When copper diffusion along the (001) Σ5 twist boundary in fcc Al is calculated with r²SCAN (remark: this method missed its lab check; may depend on the cell's width), the Cu–V pair migration energy along [310] (Al sites) is 0.58 eV, the Cu–V pair migration energy along [-130] (Al sites) is 0.58 eV and the Cu interstitial(cy) migration barrier along [-130] is 0.65 eV.